Calculated properties

YScGa₂ (Amm2); r²SCAN+SOC; heat of formation -0.7 eV per atom
Cd₂Sn₂NAs₃ (C2); r²SCAN; heat of formation -0.1 eV per atom
Al₃Ga₅C₂O₈ (P1); r²SCAN+D4 (remark: doubtful: it includes the strain energy of another functional's geometry); heat of formation -1.9 eV per atom
CaPbSO₆ (P312); GGA-PBEsol; heat of formation -1.4 eV per atom
Mn₂InGa (P4/mmm); HSE06; heat of formation -0.1 eV per atom
AgRhS2 (R3m); GGA-PBEsol; heat of formation -0.4 eV per atom
BeCu₂SnTe₄ (I-42m); HSE06; heat of formation -0.3 eV per atom
MgTiO3 (Cmc21); r²SCAN+D3(BJ); heat of formation -3.2 eV per atom [measured: MgTiO3 (R-3): formation enthalpy = -1576.2 kJ/mol]
Hf2GaN (P63/mmc); HSE06 (remark: doubtful: it includes the strain energy of another functional's geometry); heat of formation -1.2 eV per atom
MgZn₄Se₄Te (Imm2); rVV10 (remark: doubtful: it includes the strain energy of another functional's geometry); heat of formation -0.7 eV per atom
TaGeP (P4/nmm); WC; heat of formation -0.5 eV per atom
V₂Ag₂C (R-3m); r²SCAN+D3(BJ)-ATM; heat of formation -0.2 eV per atom
Ni₂CuIn (I4/mmm); SevenNet-0 (machine-learned potential); heat of formation -0.1 eV per atom
TaPt₂Ni (I-4m2); N12; heat of formation -0.6 eV per atom
ZrV₂TaN₄ (P2/m); SevenNet-0 (machine-learned potential); heat of formation -1.1 eV per atom
InGa3AlN5 (Imm2); r²SCAN; heat of formation -0.7 eV per atom